{"compound": "AgIn2SbTe2", "space_group": "Cmc21", "method": "r²SCAN+rVV10", "rms displacement at 298 K (Ag, a) [Å]": 0.189, "rms displacement at 298 K (Ag, b) [Å]": 0.179, "rms displacement at 298 K (Ag, c) [Å]": 0.167, "rms displacement at 298 K (In, a) [Å]": 0.146, "rms displacement at 298 K (In, b) [Å]": 0.147, "rms displacement at 298 K (In, c) [Å]": 0.148}
{"compound": "CsRb4K3I8", "space_group": "R-3m", "method": "r²SCAN+rVV10", "rms displacement at 298 K (I, c) [Å]": 0.192, "rms displacement at 298 K (I, perpendicular to c) [Å]": 0.193}
{"compound": "LaScSe3", "space_group": "Pnma", "method": "r²SCAN+rVV10", "rms displacement at 298 K (Se, a) [Å]": 0.092, "rms displacement at 298 K (Se, b) [Å]": 0.086, "rms displacement at 298 K (Se, c) [Å]": 0.089}
{"compound": "zircon-type tantalum borate", "method": "r2SCAN", "rms displacement at 298 K (Ta, c) [Å]": 0.040, "rms displacement at 298 K (Ta, perpendicular to c) [Å]": 0.043, "rms displacement at 298 K (B, c) [Å]": 0.051, "rms displacement at 298 K (B, perpendicular to c) [Å]": 0.058, "rms displacement at 298 K (O, c) [Å]": 0.053, "rms displacement at 298 K (O, perpendicular to c) [Å]": 0.064}
{"compound": "Zn3InGaO6", "space_group": "R3m", "method": "r2SCAN", "rms displacement at 298 K (Zn, c) [Å]": 0.078, "rms displacement at 298 K (Zn, perpendicular to c) [Å]": 0.083, "rms displacement at 298 K (In, c) [Å]": 0.080, "rms displacement at 298 K (In, perpendicular to c) [Å]": 0.061, "rms displacement at 298 K (Ga, c) [Å]": 0.070, "rms displacement at 298 K (Ga, perpendicular to c) [Å]": 0.064}
{"compound": "Ca5Si2N6", "space_group": "C2/c", "method": "r2SCAN", "rms displacement at 298 K (N, a) [Å]": 0.088, "rms displacement at 298 K (N, b) [Å]": 0.086, "rms displacement at 298 K (N, c) [Å]": 0.077}
{"compound": "Ba2ZnSnS5", "space_group": "Cmc21", "method": "r²SCAN+rVV10", "rms displacement at 298 K (Ba, a) [Å]": 0.092, "rms displacement at 298 K (Ba, b) [Å]": 0.115, "rms displacement at 298 K (Ba, c) [Å]": 0.122, "rms displacement at 298 K (Zn, a) [Å]": 0.111, "rms displacement at 298 K (Zn, b) [Å]": 0.119, "rms displacement at 298 K (Zn, c) [Å]": 0.122}
{"compound": "Gd2ZnO4", "space_group": "C2/m", "method": "r2SCAN", "rms displacement at 298 K (O, a) [Å]": 0.077, "rms displacement at 298 K (O, b) [Å]": 0.089, "rms displacement at 298 K (O, c) [Å]": 0.079}
{"compound": "BiAsO3", "space_group": "P21/c", "method": "r²SCAN+rVV10", "rms displacement at 298 K (O, a) [Å]": 0.111, "rms displacement at 298 K (O, b) [Å]": 0.134, "rms displacement at 298 K (O, c) [Å]": 0.101}
{"compound": "LaRuSi2", "space_group": "P21/m", "method": "r2SCAN", "rms displacement at 298 K (Si, a) [Å]": 0.077, "rms displacement at 298 K (Si, b) [Å]": 0.074, "rms displacement at 298 K (Si, c) [Å]": 0.074}
{"compound": "Mg14ZnNiO16", "space_group": "P4/mmm", "method": "r²SCAN+U", "rms displacement at 298 K (O, c) [Å]": 0.063, "rms displacement at 298 K (O, perpendicular to c) [Å]": 0.063}
{"compound": "Sr2P2TeO9", "space_group": "P-1", "method": "r2SCAN", "rms displacement at 298 K (Sr, a) [Å]": 0.103, "rms displacement at 298 K (Sr, b) [Å]": 0.099, "rms displacement at 298 K (Sr, c) [Å]": 0.101, "rms displacement at 298 K (P, a) [Å]": 0.082, "rms displacement at 298 K (P, b) [Å]": 0.084, "rms displacement at 298 K (P, c) [Å]": 0.079}
{"compound": "Na2Co(HPO3)2", "space_group": "P212121", "method": "r²SCAN+U", "rms displacement at 298 K (H, a) [Å]": 0.180, "rms displacement at 298 K (H, b) [Å]": 0.161, "rms displacement at 298 K (H, c) [Å]": 0.139, "rms displacement at 298 K (P, a) [Å]": 0.082, "rms displacement at 298 K (P, b) [Å]": 0.087, "rms displacement at 298 K (P, c) [Å]": 0.085}
{"compound": "BaSrMgBi2", "space_group": "Cmc21", "method": "r²SCAN+rVV10", "rms displacement at 298 K (Mg, a) [Å]": 0.109, "rms displacement at 298 K (Mg, b) [Å]": 0.120, "rms displacement at 298 K (Mg, c) [Å]": 0.138, "rms displacement at 298 K (Bi, a) [Å]": 0.097, "rms displacement at 298 K (Bi, b) [Å]": 0.109, "rms displacement at 298 K (Bi, c) [Å]": 0.133}
{"compound": "Nb4V2Si5", "space_group": "Ibam", "method": "r2SCAN", "rms displacement at 298 K (Si, a) [Å]": 0.061, "rms displacement at 298 K (Si, b) [Å]": 0.061, "rms displacement at 298 K (Si, c) [Å]": 0.072}
{"compound": "Nb3Se4", "space_group": "P63/m", "method": "r2SCAN", "rms displacement at 298 K (Nb, c) [Å]": 0.073, "rms displacement at 298 K (Nb, perpendicular to c) [Å]": 0.069, "rms displacement at 298 K (Se, c) [Å]": 0.071, "rms displacement at 298 K (Se, perpendicular to c) [Å]": 0.077}